First-principles data

At the HISS level, an O vacancy with added 2 F near the interface of amorphous HfO2 on amorphous In2O3 (2.0 Å into the amorphous HfO2 from interface 1) (remark: one site in one model; the same calculation in HSE06 missed its lab check) shows a transition level above valence band of amorphous In2O3 (+1/0) of 1.25 eV.